First-principles data

Al substituted for Si at the (211) twin boundary of C11b-type MoSi2, Si substitutional site, 1.2 Å off the boundary plane, 1 solute/0.85 nm²
functional: DFT-r2SCAN
remark: not checked against measurements
bulk-to-segregation-site energy difference for the solute, substitutional in bulk MoSi2 as reference (negative = exothermic segregation): -0.02 eV

As substituting for Si at the coincidence interface of tetragonal MoSi2(110) with Ru(0001), one solute atom per 1.24 nm², matched at 7:19 surface cells, rotated by 4.2°, Ru strained by 1.6% and 1.3%
functional: DFT-r2SCAN
remark: not checked against measurements; an idealized interface, with no sites tried inside the Ru
energy of the solute at its most stable segregation site minus that on a substitutional site in bulk MoSi2: -0.43 eV